Simulation summary

Within GGA-PBE, Dy₄Ni₄Ge₅As₂ (space group I4/mmm) is found to have an E_form of -0.65 eV per atom. Within MS2, LiNiOS (space group R3m) (under 16 GPa) is found to have a density of states N(E) averaged over approximately E_F ± 0.2 eV of 0.502 states/eV per atom and a Fermi-surface average of v_F of 2.917 10⁵ m/s.